Computed values

* Ti7C3N4 (R-3m), Zr_Ti (site 2 of 4), Zr doping level: 4.76%: DFT (LDA) near-Fermi-level density of states (DOS, window half-width ≈ 0.4 eV) 0.331 states/eV per atom
* La2Pt3InGa4 (P-4m2): hybrid DFT (HSE06) near-Fermi-level density of states (DOS, window half-width ≈ 0.4 eV) 0.452 states/eV per atom
* YZr3N4 (Pm-3m), neutral C interstitial, 32-atom cell: DFT (r2SCAN) near-Fermi-level density of states (DOS, window half-width ≈ 0.4 eV) 0.246 states/eV per atom
* ScTi15Ni8 (R-3m): hybrid DFT (HSE06) near-Fermi-level density of states (DOS, window half-width ≈ 0.4 eV) 0.557 states/eV per atom
* In4AlGaAs4Sb2 (C2/m): hybrid DFT (HSE06) near-Fermi-level density of states (DOS, window half-width ≈ 0.4 eV) 0.362 states/eV per atom
* YSb4Te7 (P-3m1): r²SCAN+D3(BJ) near-Fermi-level density of states (DOS, window half-width ≈ 0.4 eV) 0.388 states/eV per atom
* W2FeB2 (P4/mbm), C substituting for B, 1 in 12: DFT (LDA) near-Fermi-level density of states (DOS, window half-width ≈ 0.4 eV) 0.598 states/eV per atom, spin polarisation near the Fermi level -34.51 %, total spin magnetic moment of the cell 8.559 Bohr magnetons, maximum local spin moment 1.350 Bohr magnetons
* ordered SrGa0.5Al3.5 (P-4m2): DFT (r2SCAN) near-Fermi-level density of states (DOS, window half-width ≈ 0.4 eV) 0.233 states/eV per atom
* LuAgSn (P31m): r²SCAN+SOC near-Fermi-level density of states (DOS, window half-width ≈ 0.4 eV) 0.157 states/eV per atom
* CoNi (I41/amd), Pt substituting for Co, 1 in 16: DFT-PBEsol near-Fermi-level density of states (DOS, window half-width ≈ 0.4 eV) 1.163 states/eV per atom, spin polarisation near the Fermi level -66.64 %, total spin magnetic moment of the cell 35.77 Bohr magnetons, maximum local spin moment 1.754 Bohr magnetons
* MoAl5 (R-3c), Ag_Mo, Ag doping level: 25%: r²SCAN+D3(BJ) near-Fermi-level density of states (DOS, window half-width ≈ 0.4 eV) 0.359 states/eV per atom
* Ti2GaN MAX phase, Ag_Ga, 1 out of 8: GAM near-Fermi-level density of states (DOS, window half-width ≈ 0.4 eV) 0.459 states/eV per atom
* Mn3Cu3Se8 (R-3m): DFT (r2SCAN) near-Fermi-level density of states (DOS, window half-width ≈ 0.4 eV) 0.442 states/eV per atom, spin polarisation near the Fermi level 38.97 %, maximum local spin moment 3.345 Bohr magnetons
* Mg5Pt6Ni (Immm), V_Mg^{×} (site 3 of 3), calculated in a cell of 36 atoms: DFT-PBEsol near-Fermi-level density of states (DOS, window half-width ≈ 0.4 eV) 0.553 states/eV per atom
* YHf5N6 (C2/m): r²SCAN+SOC near-Fermi-level density of states (DOS, window half-width ≈ 0.4 eV) 0.294 states/eV per atom
* 2H-TaSe2 (P63/mmc): DFT (LDA) near-Fermi-level density of states (DOS, window half-width ≈ 0.4 eV) 0.666 states/eV per atom
* LaN2 (I4/mmm), C_N, C doping level: 2.5%: DFT (r2SCAN) (remark: doubtful: the cells may differ in a second way, such as a distortion that only some of them made, so their differences needn't come from the stated change) near-Fermi-level density of states (DOS, window half-width ≈ 0.4 eV) 0.526 states/eV per atom
* ordered PdGe0.25Si0.75 (Pm), Ni_Si (site 3 of 3), 1 out of 12: DFT-PBEsol (remark: doubtful: the average over energy may be far from the value at the Fermi level itself, and can even change the other way) near-Fermi-level density of states (DOS, window half-width ≈ 0.4 eV) 0.282 states/eV per atom
* TiNb15 (Pm-3m): OFR2 near-Fermi-level density of states (DOS, window half-width ≈ 0.4 eV) 1.489 states/eV per atom
* ordered Hf0.5Ti1.5NbN3 (P4/mmm), Na_Hf, 1 out of 4: r²SCAN+SOC near-Fermi-level density of states (DOS, window half-width ≈ 0.4 eV) 0.383 states/eV per atom
* Mg14AgIn (P4/mmm), V_Mg^{×} (site 5 of 5), calculated in a cell of 32 atoms: HSE12 near-Fermi-level density of states (DOS, window half-width ≈ 0.4 eV) 0.371 states/eV per atom
* Y2Cu3Zn4Al (P-4m2): DFT (r2SCAN) near-Fermi-level density of states (DOS, window half-width ≈ 0.4 eV) 0.498 states/eV per atom
* FeMnNi3 (Imm2): DFT-PBEsol near-Fermi-level density of states (DOS, window half-width ≈ 0.4 eV) 1.260 states/eV per atom, spin polarisation near the Fermi level 1.34 %, maximum local spin moment 2.632 Bohr magnetons
* Hf2Ge (I4/mcm), Ir substituting for Hf, 1 in 16: HSE12s near-Fermi-level density of states (DOS, window half-width ≈ 0.4 eV) 0.406 states/eV per atom
* LaZrTe3 (C2/m): DFT (LDA) near-Fermi-level density of states (DOS, window half-width ≈ 0.4 eV) 0.525 states/eV per atom
* V3Cr5 (Cmmm): DFT (r2SCAN) near-Fermi-level density of states (DOS, window half-width ≈ 0.4 eV) 0.757 states/eV per atom
* Sc4SiTe3 (I4/mmm), Sb substituting for Si, 1 in 4: DFT (LDA) near-Fermi-level density of states (DOS, window half-width ≈ 0.4 eV) 0.519 states/eV per atom
* ordered ZrW0.5Mo0.5C2 (P2/m): hybrid DFT (HSE06) near-Fermi-level density of states (DOS, window half-width ≈ 0.4 eV) 0.242 states/eV per atom
* SrRuGe3 (P6_3/mmc), Ge_i^{×}, calculated in a cell of 30 atoms: DFT-PBEsol (remark: doubtful: the average over energy may be far from the value at the Fermi level itself, and can even change the other way) near-Fermi-level density of states (DOS, window half-width ≈ 0.4 eV) 0.268 states/eV per atom
* Zr5Si3 (P-31m), Ge_Si, 1 out of 18: r²SCAN+SOC near-Fermi-level density of states (DOS, window half-width ≈ 0.4 eV) 0.479 states/eV per atom
* CaY2HfAs4 (P2/m), La_Ca, 1 out of 4: DFT (r2SCAN) near-Fermi-level density of states (DOS, window half-width ≈ 0.4 eV) 0.133 states/eV per atom
* Ag2GaAl4 (R-3m): r²SCAN+SOC near-Fermi-level density of states (DOS, window half-width ≈ 0.4 eV) 0.295 states/eV per atom